Simulation summary

Task: estimate the HSEsol result for PbLu15W7TcO48 (space group P1).
Answer: total magnetic moment per atom 0.0 μB per atom

Q: What does optB86b-vdW give for CuNbS2 (space group R3m)?
A: The total magnetic moment per atom is 0.0 μB per atom.

Q: What does DFT (PBEsol) give for CdSnAs2 (space group Pbam)?
A: The total magnetic moment per atom is 0.0 μB per atom.

Task: estimate the r2SCAN meta-GGA result for Hg4Hf5N4 (space group R-3m).
Answer: total magnetic moment per atom 0.0 μB per atom

Task: estimate the r2SCAN meta-GGA result for Nd2AgHg3 (space group Fmmm) (remark: 4f moments left out; the magnetic order is undecided).
Answer: total magnetic moment per atom 0.0 μB per atom

Task: estimate the HSE06 hybrid DFT result for BaCeGd11Cu3O24 (space group P1) (remark: the magnetic order is undecided).
Answer: total magnetic moment per atom 0.2 μB per atom

Q: What does r2SCAN meta-GGA give for Pa3N4Te (space group R-3m)?
A: The total magnetic moment per atom is 0.0 μB per atom.

Q: What does r2SCAN+rVV10 give for bcc Cs?
A: The total magnetic moment per atom is 0.0 μB per atom.

Q: What does r2SCAN+rVV10 give for LiY2AgTe4 (space group P-4)?
A: The total magnetic moment per atom is 0.0 μB per atom.

Task: estimate the r2SCAN meta-GGA result for ZnB4O7 (space group Cmcm).
Answer: total magnetic moment per atom 0.0 μB per atom

Q: What does r2SCAN+rVV10 give for HgZn2Si8P2 (space group P-3m1)?
A: The total magnetic moment per atom is 0.0 μB per atom.

Q: What does r2SCAN+rVV10 give for K3ScTe3 (space group C2/m)?
A: The total magnetic moment per atom is 0.0 μB per atom.